According to r2SCAN+SOC, a neutral Si vacancy in SrAg2Si2 (I4/mmm) (25-atom cell) has a DOS near E_F (about ±0.4 eV) of 0.332 states/eV per atom.
According to GGA-PBE, CoPdPt2Ge2Si2 (I4mm) has a DOS near E_F (about ±0.4 eV) of 0.233 states/eV per atom.
According to AM05, Sn₂Si₃ (No. 160) has a DOS near E_F (about ±0.4 eV) of 0.050 states/eV per atom.
According to r²SCAN, PdNi₃Si₄ (No. 6) has a DOS near E_F (about ±0.4 eV) of 0.275 states/eV per atom.
According to GGA-PBE, the Sn_Al defect in fluorite-type PtAl₂ (on 1 of 16 sublattice sites) has a DOS near E_F (about ±0.4 eV) of 0.383 states/eV per atom.
At the LDA level, YNb₆Sn₆ (No. 191) shows a DOS near E_F (about ±0.4 eV) of 0.433 states/eV per atom.
According to PBE+D4, Cu₅ZnS₄Te₂ (No. 156) has a DOS near E_F (about ±0.4 eV) of 0.410 states/eV per atom.
According to r²SCAN, the Ba_Sr defect in beta-SrSi₂ (No. 141) (on 1 of 10 sublattice sites) has a DOS near E_F (about ±0.4 eV) of 0.290 states/eV per atom.
At the GGA-PBE level, Fe substituting for Co (site 2 of 2) in dhcp Co (P63/mmc) (25% Fe) shows a DOS near E_F (about ±0.4 eV) of 1.120 states/eV per atom, a spin polarization around the Fermi energy of -52.03 %, a total spin moment per cell of 7.306 Bohr magnetons and a maximum atom-resolved spin moment of 2.436 Bohr magnetons.
At the GGA-PBEsol level, Al substituting for Ni in PtNi2 (P-3m1) (5.56% Al) shows a DOS near E_F (about ±0.4 eV) of 1.353 states/eV per atom, a spin polarization around the Fermi energy of -54.56 %, a total spin moment per cell of 11.97 Bohr magnetons and a maximum atom-resolved spin moment of 0.724 Bohr magnetons.
At the GGA-PBE level, a neutral Nb-on-Ta antisite in Ta2NbC3 (P-3m1) (24-atom cell) shows a DOS near E_F (about ±0.4 eV) of 0.325 states/eV per atom.
According to WC, Ag substituting for Pt (next to 2 Au and 10 Pt) in Pt3Au (Cmmm) (16.7% Ag) has a DOS near E_F (about ±0.4 eV) of 0.839 states/eV per atom.
At the r²SCAN level, HfNb3C4 (R-3m) shows a DOS near E_F (about ±0.4 eV) of 0.304 states/eV per atom.
At the rSCAN level, VSiC₂ (No. 156) shows a DOS near E_F (about ±0.4 eV) of 0.318 states/eV per atom, a spin polarization around the Fermi energy of 86.08 % and a maximum atom-resolved spin moment of 0.818 Bohr magnetons.
According to PBE+D3(BJ), the Nb_W defect in TaWSSe₃ (No. 156) (11.1% Nb doping) has a DOS near E_F (about ±0.4 eV) of 0.406 states/eV per atom.
According to optB88-vdW, the neutral Rhᵢ defect in alpha-Rh₂As (24-atom supercell) has a DOS near E_F (about ±0.4 eV) of 0.410 states/eV per atom.